| Compound | Space group | System | Method | Remark | Result |
|---|---|---|---|---|---|
| PtCo$_4$ | I4/m | - | DFT (r2SCAN) | - | bulk modulus 206 GPa |
| DyAuAl | Pnma | - | DFT (r2SCAN) | metallic, and in good metals electrons carry most of the heat | electronic thermal conductivity by Wiedemann Franz at 300 K 17 W/(m K); bulk over shear modulus 2.08; longitudinal sound speed 4.05 km/s; transverse sound speed 2.19 km/s; mean sound speed 2.44 km/s; Debye temperature 266 K; minimum lattice thermal conductivity 0.62 W/(m K) |
| AlScPb$_2$Se$_5$ | Cmc2$_1$ | - | r2SCAN+rVV10 | - | band centre from the valence band top (filled shells, Se 4p) -2.31 eV |
| Cs3Tl3CdBr8 | R-3m | - | r2SCAN+SOC | - | valence spin splitting 0.00 meV; valence spin splitting coefficient α 0.00 eV Å; conduction spin splitting 0.00 meV; conduction spin splitting coefficient α 0.00 eV Å |
| SnPt$_3$Rh | Cmcm | - | DFT (r2SCAN) | - | field gradient Vzz (Rh) -4.36 ×10²¹ V/m²; field gradient's asymmetry (Rh) 0.44; field gradient Vzz (Sn) -1.26 ×10²¹ V/m²; field gradient's asymmetry (Sn) 0.67 |
| BaHoCuTe3 | Cmcm | - | r2SCAN+rVV10 | - | field gradient Vzz (Ba) -2.07 ×10²¹ V/m²; field gradient's asymmetry (Ba) 0.77; quadrupole coupling size (Ba) 11.8 MHz; highest NQR line (Ba) 6.46 MHz; field gradient Vzz (Cu) 0.57 ×10²¹ V/m²; field gradient's asymmetry (Cu) 1 |
| Ru$_2$Ti$_3$Zr | P4/mmm | - | DFT (r2SCAN) | - | energy of formation -0.53 eV/atom |
| Co7Pt | Fm-3m | - | DFT (r2SCAN) | - | shear modulus 100 GPa; Young's modulus 259 GPa; Poisson ratio 0.29; density 10.9 g/cm³; hydrostatic bulk modulus 209 GPa; universal anisotropy index 1.2 |
| SbP5O15 | P21/m | - | r2SCAN+rVV10 shifted to the HSE06 gap | - | refractive index at long wavelengths 1.63; electronic permittivity 2.67; refractive index at 589 nm 1.65; birefringence at long wavelengths 0.028; birefringence at 589 nm 0.035; Abbe number 44 |
| C$_{10}$H$_{15}$N$_5$O$_2$ | P$\bar{1}$ | - | r2SCAN+rVV10 shifted to the HSE06 gap | - | refractive index at long wavelengths 1.69; electronic permittivity 2.86; refractive index at 589 nm 1.73; birefringence at long wavelengths 0.309; birefringence at 589 nm 0.357; Abbe number 27 |
| rocksalt BiGd | - | - | r2SCAN+rVV10 | - | shear modulus 35.6 GPa; Young's modulus 88.8 GPa; Poisson ratio 0.25; density 9.52 g/cm³; hydrostatic bulk modulus 58.4 GPa; universal anisotropy index 1.4 |
| YPtZn3 | P21/m | - | DFT (r2SCAN) | - | plasma frequency 4.57 eV; rms Fermi velocity 6.13 ×10⁵ m/s; resistivity times mean free path 15.7 ×10⁻¹⁶ Ω m²; lowest plasma frequency 3.96 eV; highest plasma frequency 5.09 eV; resistivity times mean free path along best axis 13.5 ×10⁻¹⁶ Ω m² |
| TiRuZn | I4mm | 99Ru Mössbauer spectrum | DFT (r2SCAN) | - | isomer shift against Ru metal (Ru) -0.19 mm/s; quadrupole coupling (Ru) -1.09 mm/s; field gradient Vzz (Ru) -14.1 ×10²¹ V/m²; field gradient's asymmetry (Ru) 0.00 |
| VTe$_4$Br | C2/c | - | r2SCAN+rVV10 | - | field gradient Vzz (V) 3.99 ×10²¹ V/m²; field gradient's asymmetry (V) 0.29; quadrupole coupling size (V) 5.02 MHz; highest NQR line (V) 1.07 MHz; field gradient Vzz (Br) -18.3 ×10²¹ V/m²; field gradient's asymmetry (Br) 0.03 |
| Bi$_2$CaO$_4$ | C2/m | - | r2SCAN+rVV10 | - | shear modulus 32.0 GPa; Young's modulus 80.6 GPa; Poisson ratio 0.26; density 7.33 g/cm³; hydrostatic bulk modulus 51.3 GPa; universal anisotropy index 1.3 |
| rhombohedral CrBr$_3$ | - | - | r2SCAN+U+rVV10 | - | mean Bader basin volume (Cr) 10.1 Å³; mean Bader basin volume (Br) 32.1 Å³ |